First-principles data

formula  system  functional  remark  result
amorphous 1:2:1 indium-gallium-zinc oxide  In atom (bonded to 6 O at 2.11 to 2.32 Å), defect-free, quenched sample 6  r2SCAN  such values missed their lab check, which had only other elements; a learned potential made the glass  C_Q(¹¹⁵In) -212 MHz; EFG asymmetry parameter η 0.86
gaseous thd  name: the neutral radical of the 2,2,6,6-tetramethyl-3,5-heptanedionato ligand  binary-encounter-Bethe (BEB) theory on G0W0 levels//ωB97X-D3(BJ)  not checked against measurements  electron energy at the peak of the ionisation cross section 78 eV